First-principles data

Task: estimate the optB88-vdW on rev-vdW-DF2 geometries result for an ordered monolayer of the phosphonic acid C12H27O3P (R-PO(OH)2 → RPO3* + H2, R = dodecyl) on unmodified copper (111) (1-molecule cell, 3.64 molecules/nm²) (remark: not checked against measurements; noisy by about 0.05 eV).
Answer: surface work function prior to functionalisation 5.08 eV

Q: What does optB88-vdW on rev-vdW-DF2 geometries give for an ordered monolayer of the phosphonic acid C18H39O3P (R-PO(OH)2 → RPO3* + H2, R = octadecyl) on unmodified tungsten (110) (1-molecule cell, 4.72 molecules/nm²) (remark: not checked against measurements; noisy by about 0.05 eV)?
A: The surface work function prior to functionalisation is 5.07 eV.

Task: estimate the BEEF-vdW on rev-vdW-DF2 geometries result for an ordered monolayer of the carboxylic acid C12H24O2 (R-COOH → RCOO* + ½ H2, R = undecyl) on unmodified molybdenum (110) (2-molecule cell, 4.09 molecules/nm²) (remark: not checked against measurements).
Answer: surface work function prior to functionalisation 4.80 eV

Q: What does BEEF-vdW on rev-vdW-DF2 geometries give for an ordered monolayer of the amine C6H7N (R-NH2 → RNH2*, R = phenyl) on unmodified ruthenium (0001) (2-molecule cell, 4.54 molecules/nm²) (remark: not checked against measurements)?
A: The surface work function prior to functionalisation is 5.23 eV.

Task: estimate the optB88-vdW on rev-vdW-DF2 geometries result for an ordered monolayer of the phosphonic acid C12H27O3P (R-PO(OH)2 → RPO3H* + ½ H2, R = dodecyl) on pristine TiN(100) (2-molecule cell, 4.48 molecules/nm²) (remark: not checked against measurements; noisy by about 0.05 eV).
Answer: surface work function prior to functionalisation 3.18 eV

Task: estimate the optB88-vdW on rev-vdW-DF2 geometries result for an ordered monolayer of the carboxylic acid C13H26O2 (R-COOH → RCOO* + ½ H2, R = dodecyl) on unmodified tantalum (110) (1-molecule cell, 4.35 molecules/nm²) (remark: not checked against measurements; noisy by about 0.05 eV).
Answer: surface work function prior to functionalisation 4.99 eV

Task: estimate the r2SCAN+rVV10 on rev-vdW-DF2 geometries result for an ordered monolayer of the thiol C11H24S (R-SH → RS* + ½ H2, R = undecyl) on unmodified silver (111) (2-molecule cell, 3.97 molecules/nm²) (remark: not checked against measurements).
Answer: surface work function prior to functionalisation 4.55 eV

Q: What does rev-vdW-DF2 give for an ordered monolayer of the thiol C12H26S (R-SH → RS* + ½ H2, R = dodecyl) on unmodified gold (111) (1-molecule cell, 4.58 molecules/nm²) (remark: not checked against measurements; without the herringbone reconstruction)?
A: The surface work function prior to functionalisation is 5.44 eV.

Task: estimate the optB88-vdW on rev-vdW-DF2 geometries result for an ordered monolayer of the phosphonic acid C6H7O3P (R-PO(OH)2 → RPO3* + H2, R = phenyl) on unmodified cobalt (0001) (2-molecule cell, 4.76 molecules/nm²) (remark: not checked against measurements; noisy by about 0.05 eV).
Answer: surface work function prior to functionalisation 5.23 eV

Q: What does optB88-vdW on rev-vdW-DF2 geometries give for an ordered monolayer of the phosphonic acid C8H19O3P (R-PO(OH)2 → RPO3H* + ½ H2, R = octyl) on unmodified iridium (111) (1-molecule cell, 5.24 molecules/nm²) (remark: not checked against measurements; noisy by about 0.05 eV)?
A: The surface work function prior to functionalisation is 5.77 eV.